amorphous In-Ga-Zn-O (In:Ga:Zn = 2:1:2), O atom (neighbours Ga at 1.88 Å (which has 4 O), Zn at 2.07 Å (4 O), In at 2.25 Å (6 O), In at 2.37 Å (5 O); 2.31 Å from the defect) at an O vacancy (charge +2; the missing O was bonded to 2 In and 1 Zn; nearest metals In at 2.1 Å, In at 2.4 Å, Zn at 2.7 Å, Ga at 3.1 Å and Zn at 3.4 Å); HSE06 on r2SCAN geometries (remark: such values missed their lab check; a learned potential made the glass); oxygen-17 quadrupolar coupling C_Q: 3.30 MHz; EFG asymmetry parameter η: 0.27
β-Si3N4 (P6_3/m, hexagonal), defect pair of a N monovacancy and an interstitial H atom (V_N–H_i), charge +1, spin 1/2, on the N site with 3 Si at a mean 1.73 Å, about Cs symmetry, nucleus: H with 1 Si at 1.54 Å, part of the defect, 2.18 Å from the atom with the most spin; r2SCAN on HSE06 geometries (remark: this charge is never the stable one); ¹H Fermi contact coupling: 65.7 MHz; ¹H anisotropic hyperfine constant b (A∥ = a + 2b): 23.6 MHz; integrated spin magnetization in the atom's Voronoi volume: 0.205 electrons
amorphous InGaZnO4 (cooled at 3 K/ps), metal with a share of the trapped electrons at interstitial H (charge -1; with two electrons trapped on metals); DFT-r2SCAN (remark: such values missed their lab check; a learned potential made the glass; some sites may ionize in a larger cell; most sites include a lasting rearrangement of the glass; most sites are probably less stable than at charge +1); max abs(C_Q) of ⁷¹Ga for 10 sites with Ga as that atom: 28.5 MHz; 1σ spread of the ⁷¹Ga NQCC (C_Q, absolute value) across 10 Ga-occupied sites: 6.7 MHz
a-Al2O3/ML-WSe2, O atom (bonded to 2 Al at 1.71 to 1.75 Å with an angle of 133°; 6.0 Å into the amorphous Al2O3 from the interface) in a stack; HSE06 on HSE06+D3(BJ) geometries (remark: one small model of the interface); ground-state IAO charge of O: -0.94 e
H12Si108 model of a-Si:H with 10% H, reaction Si-H + H2 → Si-H + H2 of one molecule with one Si-H bond, at one 1.5 Å bond picked as typical, with the attacked Si bonded to H at 1.50, Si at 2.33, Si at 2.35 and Si at 2.48 Å, and the leaving H to 1 Si; PBE0-D3(BJ) on r2SCAN+rVV10 geometries (remark: not checked against measurements; a learned potential made the glass; some cells of the glass have a lower form); E(pre-reaction complex) − E(empty glass) − E(free molecule): 0.04 eV
gas-phase dissociation CF3OCF3⁻ (in loosely held pieces) → CF3O + CF3⁻, parent molecule: bis(trifluoromethyl) ether; ωB97M-V//ωB97X-D3(BJ) (remark: not checked against measurements); dissociation energy at 0 K: 2.90 eV
baddeleyite-type (P21/c) ZrO2 with 3.12% of O sites left empty and no charge compensation of the vacancies, clamped to the polar phase's (001) plane at +2% biaxial strain, in its own lowest orientation, Zr32O62 cell; DFT-r2SCAN (remark: not checked against measurements); pseudocubic lattice parameter, shortest axis: 5.162 Å; intermediate pseudocubic lattice constant: 5.175 Å; longest cell edge in the pseudocubic setting: 5.388 Å
reaction Rh(CH2CHCH2)3(g) + 3/2 CH3OH(g) → Rh(s) + 3/2 HCHO(g) + 9/2 C2H2(g) + 9/2 H2(g); RPBE//rev-vdW-DF2 (remark: this method missed its lab check, putting depositions too far uphill); ΔE_el for the reaction: 10.54 eV; Gibbs free energy of reaction at 200 °C and 1 bar partial pressure of each gas: 3.70 eV; Gibbs free energy of reaction at 300 °C and 1 bar partial pressure of each gas: 2.56 eV; Gibbs free energy of reaction at 400 °C and 1 bar partial pressure of each gas: 1.40 eV
precursor complex in the gas-phase ligand metathesis of MoO2Cl2 with BH3 giving MoH(O)2Cl and BH2Cl, singlet; ωB97X-D3(BJ); B–Cl distance (bond formed in the reaction): 3.64 Å; Mayer bond order of the B–Cl bond formed in the reaction: 0.00
Mo(CH3NCH2) adsorbed on Mo/Si-terminated tetragonal MoSi2(110); optB88-vdW//rev-vdW-DF2 (remark: the same calculation in rev-vdW-DF2 missed its lab check); E_form using solid Mo and CH4, NH3 and H2 gases as references: 2.79 eV
CH4 adsorbed on bare Pt(111), coverage 0.94 per nm², intact; r2SCAN+rVV10; Q_Bader(adsorbate), net: 0.00 e; adsorbate-induced work function change: -0.13 eV
α-quartz SiO2 (P3221), Ga on Si's site next to N on O's site, charge +1, spin 1/2, about C1 symmetry, nucleus: Si with 3 O at 1.59 to 1.63 Å and 1 N at 1.82 Å, 1.82 Å from the atom with the most spin; r2SCAN on HSE06 geometries; integrated spin magnetization in the atom's Voronoi volume: 0.005 electrons
atomic Al adsorbed on Al/Ni-terminated NiAl(110) precovered with 12.8 Al per nm², 0.94 nm² cell; rev-vdW-DF2 (remark: this method missed its lab check on clean surfaces); ΔE_f (reference: Al(s)): 0.22 eV; ΔE_ads relative to the clean surface (positive = weaker adsorption): 0.04 eV
monoclinic HfO2 (P2_1/c, monoclinic), vanadium-on-Hf substitution, charge +1; DFT-r2SCAN; distance between V and its 4th closest O neighbour: 1.99 Å; spring constant along the line from vanadium to the 4th closest oxygen atom: 0.9 eV/Å²; distance between V and its 5th closest O neighbour: 2.04 Å; spring constant along the line from vanadium to the 5th closest oxygen atom: 0.5 eV/Å²; distance between V and its 6th closest O neighbour: 2.30 Å; spring constant along the line from vanadium to the 6th closest oxygen atom: -3.1 eV/Å²
W adatom on free-standing 1H-MoSe2 monolayer with a MoSe_3 vacancy cut from the upper face, one Mo removed with three of its Se neighbours, where it lands from above; r2SCAN+rVV10 (remark: this method missed its lab check); z (mid-plane of the sheet = 0): 0.16 Å
cubic intermetallic RuAl (Pm-3m, cubic), step running along the [1-10] direction on the (110) facet, unreconstructed, one layer high, from the vicinal (5 5 -1) surface with terraces 14.9 Å wide, lowest-energy edge termination in PBEsol at midway chemical potentials, whose least coordinated atom is Al with 7 neighbours, with 0.5 more Al atoms per period than the crystal and its terraces would have; RPBE on rescaled PBEsol geometries (remark: the same calculation in r2SCAN+rVV10 missed its lab check; not converged with the slab's thickness or the k-mesh); step formation energy per period at chemical potentials midway between the elemental limits: 175 meV; step energy per unit length at chemical potentials midway between the pure-element limits: 41.0 meV/Å; ruthenium-rich step-edge formation energy per repeat (μ_Ru at its pure-element value): 490 meV; aluminum-rich step-edge formation energy per repeat (μ_Al at its pure-element value): -139 meV
MgAl2O4 spinel (Fd-3m), Na on Mg's site; DFT-HSE06 (remark: a lower state may be missing; not checked against measurements); zero-phonon energy for electron capture at a centre of charge 0: 6.17 eV; lattice reorganization energy λ (e⁻ capture, initial q = 0): 1.33 eV; mean phonon energy of the q → q − 1 electron-capture transition with q = 0: 82 meV; lower limit of the Huang-Rhys parameter for electron capture at q = 0: 16.3; configuration-coordinate crossing-point barrier for electron capture by the 0 charge state: 4.39 eV; luminescence peak if a centre of charge 0 captures an electron radiatively: 4.84 eV
ordinary Si–Si bond with additional H in the vicinity of the interface of SiO2 with (001) silicon (model 3), 1.6 Å into the Si from interface 1; DFT-r2SCAN (remark: one site in one model; the defect moves or rebonds away from this site; not checked against measurements); E_b(H) at constant q = +1 (vs. free H atom, E_b > 0 means bound): 3.16 eV; energy gained on binding a free hydrogen atom when the Fermi level lies at the valence band maximum of silicon: 1.94 eV
the aqueous cleavage of the Si-Ge bond of Si(GeH3)(OH)2-GeH3 (a cluster model of SiGe) by NH2O⁻, 3 further explicit waters, etchant at 1 mol/L, associative path; LC-ωPBE-D3(BJ)/SMD//B3LYP-D4 (remark: this method missed its lab check; the change with temperature is unreliable; ωB97M-V's barriers for Ge and SiGe are far above those from measured etch rates); log10 k (Eyring, per bond, k in s⁻¹, 80 °C, 1 M etchant): 6.9
atomic O adsorbed on Si-terminated C49-TiSi2(021) (axes a < c < b); rev-vdW-DF2 (remark: this method missed its lab check); formation energy referenced to gas-phase H2O and H2: -1.33 eV
CH3C(C)C(CH2)CH3(a) → CH3C(C)C(CH)CH3(a) + H(a) on the Ru(0001) facet; harmonic transition-state theory on RPBE//rev-vdW-DF2; log10 of the forward rate constant in s⁻¹ at 200 °C: 11.9; log10 of the forward rate constant in s⁻¹ at 300 °C: 12.1; log10 of the forward rate constant in s⁻¹ at 400 °C: 12.3; log10 of the backward rate constant in site⁻¹ s⁻¹ at 300 °C and unit coverages: 6.2
CH2CCHC(CH2)OH/PtSi(011), Si-terminated, axes b < a < c; RPBE//rev-vdW-DF2 (remark: the same calculation in rev-vdW-DF2 missed its lab check); energy of adsorption (negative = exothermic): -1.99 eV; formation energy relative to CH4(g), H2O(g) and H2(g): 6.32 eV
yttrium-doped Hf0.5Zr0.5O2, antipolar orthorhombic phase (Pbca), 12.5% of cation sites doped, 3.12% of oxygen sites vacant as compensation, stress-free, one quasi-random Hf14Zr14Y4O62 cell; HSE06 on r2SCAN+rVV10 geometries (remark: not checked against measurements); calculated band gap (counting any defect levels): 5.32 eV
wurtzite-type AlN with scandium substituted on 41.7% of the cation sites, (0001) film at +1% biaxial strain, one quasi-random Al28Sc20N48 cell, single domain; DFT-r2SCAN (remark: not checked against measurements; functionals disagree widely); stress-form piezoelectric constant (e33): 3.20 C m⁻²
gas-phase dissociative ionization e⁻ + LaCl2(NEtMe) → LaCl2⁺ + NEtMe + 2 e⁻; PBE0-D3(BJ)//ωB97X-D3(BJ) (remark: not checked against measurements); thermodynamic energy threshold E_thr at 0 K: 9.59 eV
gas-phase reaction ZrMe4 + H2S → ZrMe3(SH) + CH4; ωB97M-V//PBE0-D3(BJ) (remark: not checked against measurements; the barrier from the reactants' complex may be much higher); enthalpy of activation at 298 K (one step, relative to separated reactants): 24.4 kJ mol⁻¹; activation Gibbs energy ΔG‡ at 298 K and 1 bar for a single step, with separated reactants as the zero of energy: 66 kJ mol⁻¹; activation Gibbs energy ΔG‡ at 500 K and 1 bar for a single step, with separated reactants as the zero of energy: 94 kJ mol⁻¹; activation Gibbs energy ΔG‡ at 700 K and 1 bar for a single step, with separated reactants as the zero of energy: 121 kJ mol⁻¹
AlMe2Cl adsorbed on fluorinated anatase TiO2(101), with 5.2 terminal F and 5.2 bridging F per nm², coverage 0.86 per nm², intact; RPBE-D3//r2SCAN+rVV10 (remark: not checked against measurements; counts from the monomer, though the vapour can be largely dimers; a bond of the surface opens); adsorption energy, defined as E(adsorbate/surface) − E(surface) − E(free adsorbate): -0.54 eV
CN(ads) → C(ads) + N(ads) on Ir(111) covered with 3.9 C atoms nm⁻², 1.03 nm² cell; r2SCAN+rVV10//rev-vdW-DF2 (remark: not checked against measurements; the search may have missed a lower arrangement of the layer); ΔE_r (each adsorbed species calculated separately): 0.46 eV
gas-phase dissociative electron attachment e⁻ + Mo(PhEt) → Mo⁻ + PhEt, PhEt: ethylbenzene; PBE0-D3(BJ)//ωB97X-D3(BJ) (remark: not checked against measurements); thermodynamic energy threshold E_thr at 0 K: 0.64 eV
polar orthorhombic (Pca21) Hf0.5Zr0.5O2 with Nd on 18.8% of the cation sites and compensating vacancies on 4.69% of the O sites, stress-free, one quasi-random Hf13Zr13Nd6O61 cell, single domain, axis 1 the long one and 3 along the polarization as counted from fluorite; DFT-r2SCAN (remark: not checked against measurements; the polar phase is strongly distorted); second-order elastic constant C44: 69 GPa; second-order elastic constant C55: 59 GPa; second-order elastic constant C66: 78 GPa
theta-CuAl2, (101) top surface, current in that plane and perpendicular to [11-1], single crystal with fully diffuse surfaces; r2SCAN + a Boltzmann size-effect model (remark: not checked against measurements; its bulk resistivity comes from a calculation that missed its lab check); electrical resistivity as a 5 nm thin film at 295 K: 12.7 uOhm cm; electrical resistivity as a 10 nm thin film at 295 K: 9.27 uOhm cm; electrical resistivity as a 20 nm thin film at 295 K: 7.39 uOhm cm
amorphous In-Ga-Zn-O (In:Ga:Zn = 2:1:3), O atom (bonded to 2 In, 1 Ga and 1 Zn; 2.76 Å from the defect) at interstitial H (charge -1; as H on metal; nearest metals In at 1.7 Å, Ga at 2.6 Å, Zn at 2.7 Å, Ga at 2.8 Å and Zn at 3.1 Å); DFT-r2SCAN (remark: such values missed their lab check; a learned potential made the glass; usually not the lowest form at this charge; includes a lasting rearrangement of the glass); oxygen-17 quadrupolar coupling C_Q: 1.65 MHz; EFG asymmetry parameter η: 0.89